Formula; Symmetry; System; Theory; Result
SrBiO3; R-3; -; hybrid DFT (HSE06); energy of formation -1.77 eV/atom
orthorhombic NbTa₃; Immm; P = 8 GPa; LDA (VWN)+SOC; "density of states within about 0.2 eV of the Fermi level 1.374 states/eV per atom; mean Fermi velocity 4.325 10⁵ m/s"
SrSnHgO2Br2; Cm; -; DFT (r2SCAN); mean distance from the Br site to its first shell of neighbours 3.247 Å
Zr6Sn2O; P-3m1; -; hybrid DFT (HSE06); density of states within about 0.2 eV of the Fermi level 0.593 states/eV per atom